Simulation summary

Mo2S6W (Cm, no. 8), two-dimensional structure, 2L
functional: DFT-PBEsol
remark: doubtful
ionization potential: 5.4 eV

NiCo2SiGe (P-6m2)
functional: DFT-PBE
density of states within about 0.2 eV of the Fermi level: 0.890 states/eV per atom

ordered ReW0.5Mo0.5Te4 (Pm, no. 6)
functional: PBE+D3(BJ)
density: 9.474 g/cm³
mean distance to the nearest neighbour: 2.698 Å
lattice constant a: 6.297 Å
lattice constant b: 3.418 Å
lattice constant c: 13.68 Å
β of the conventional cell: 95.23 °

(110)-oriented B1 HfN surface, 7.9 Å thick film
functional: DFT-PBEsol
mean distance to the nearest neighbour: 2.159 Å
distance between the film's outermost nuclei: 6.181 Å
shortest distance between two atoms: 2.126 Å